Formula, Symmetry, System, Theory, Result
FePr2Li10, "Fmmm, no. 69", -, DFT (PBE), lattice constant a 5.942 angstrom; cell length b 9.478 angstrom; lattice parameter c 19.48 angstrom
ordered BiSbSe0.5Te2.5, "R3m, no. 160", under biaxial strain of -2.25% in the (0001) plane, PBE+D3(BJ), lattice constant a 4.189 angstrom; lattice parameter c 61.06 angstrom; crystallographic density Dx 7.402 g/cm^3; average distance from each atom to its closest neighbor 3.020 angstrom; min. Se–1NN distance 2.994 angstrom; largest Se–ligand distance in the first coordination shell 3.059 angstrom